First-principles data

TiO2–Bi2O3 glass (81.7 mol% TiO2, 18.3 mol% Bi2O3) | r2SCAN+rVV10 (remark: a learned potential made the glass; this method failed its lab check; its conductivities tend to be low) | kAF (T = 600 K): 1.05 W m⁻¹ K⁻¹
Hf0.77Si0.15Zr0.08O1.41N0.4 glass | r2SCAN+rVV10 (remark: a learned potential made the glass; this method failed its lab check; its conductivities tend to be low) | kAF (T = 100 K): 0.358 W m⁻¹ K⁻¹ | kAF (T = 150 K): 0.487 W m⁻¹ K⁻¹ | kAF (T = 200 K): 0.587 W m⁻¹ K⁻¹ | kAF (T = 250 K): 0.662 W m⁻¹ K⁻¹ | kAF (T = 400 K): 0.788 W m⁻¹ K⁻¹ | kAF (T = 500 K): 0.829 W m⁻¹ K⁻¹
HfO2–ZrO2–BaO glass (59 mol% HfO2, 35 mol% ZrO2, 6 mol% BaO) | r2SCAN+rVV10 (remark: a learned potential made the glass; this method failed its lab check; its conductivities tend to be low) | kAF (T = 100 K): 0.404 W m⁻¹ K⁻¹ | kAF (T = 150 K): 0.562 W m⁻¹ K⁻¹ | kAF (T = 200 K): 0.680 W m⁻¹ K⁻¹ | kAF (T = 250 K): 0.766 W m⁻¹ K⁻¹ | kAF (T = 400 K): 0.901 W m⁻¹ K⁻¹ | kAF (T = 500 K): 0.943 W m⁻¹ K⁻¹
C55N12Si33 glass (ρ = 2.682 g/cm³) | r2SCAN+rVV10 (remark: a learned potential made the glass; this method failed its lab check; its conductivities tend to be low) | kAF (T = 100 K): 0.466 W m⁻¹ K⁻¹ | kAF (T = 150 K): 0.753 W m⁻¹ K⁻¹ | kAF (T = 200 K): 0.965 W m⁻¹ K⁻¹ | kAF (T = 250 K): 1.11 W m⁻¹ K⁻¹ | kAF (T = 400 K): 1.35 W m⁻¹ K⁻¹ | kAF (T = 500 K): 1.43 W m⁻¹ K⁻¹
Ge8Te20Se72 glass (at.%) | r2SCAN+rVV10 (remark: a learned potential made the glass; this method failed its lab check; its conductivities tend to be low) | kAF (T = 100 K): 0.124 W m⁻¹ K⁻¹ | kAF (T = 150 K): 0.129 W m⁻¹ K⁻¹ | kAF (T = 200 K): 0.131 W m⁻¹ K⁻¹ | kAF (T = 250 K): 0.132 W m⁻¹ K⁻¹ | kAF (T = 400 K): 0.133 W m⁻¹ K⁻¹ | kAF (T = 500 K): 0.133 W m⁻¹ K⁻¹
Ta2O5–WO3–GeO2 glass (38.9 mol% Ta2O5, 34.7 mol% WO3, 26.4 mol% GeO2) | r2SCAN+rVV10 (remark: a learned potential made the glass; this method failed its lab check; its conductivities tend to be low) | kAF (T = 600 K): 0.678 W m⁻¹ K⁻¹
amorphous Ga26Ge25Se49 | r2SCAN+rVV10 (remark: a learned potential made the glass; this method failed its lab check; its conductivities tend to be low) | kAF (T = 600 K): 0.247 W m⁻¹ K⁻¹
ZnO–Ga2O3–SnO2 glass (76.2 mol% ZnO, 10.5 mol% Ga2O3, 13.3 mol% SnO2) | r2SCAN+rVV10 (remark: a learned potential made the glass; this method failed its lab check; its conductivities tend to be low) | kAF (T = 100 K): 0.468 W m⁻¹ K⁻¹ | kAF (T = 150 K): 0.602 W m⁻¹ K⁻¹ | kAF (T = 200 K): 0.690 W m⁻¹ K⁻¹ | kAF (T = 250 K): 0.750 W m⁻¹ K⁻¹ | kAF (T = 400 K): 0.840 W m⁻¹ K⁻¹ | kAF (T = 500 K): 0.867 W m⁻¹ K⁻¹